Simulation summary

Compound	Symmetry	Case	Method	N(E) within ~0.4 eV of EF [states/eV per atom]
orthorhombic WMoC2 (tungsten molybdenum carbide)	Pmm2	phosphorus dopant on a carbon site (next to 4 Mo and 2 W), P doping level: 25%	GGA-PBEsol	0.216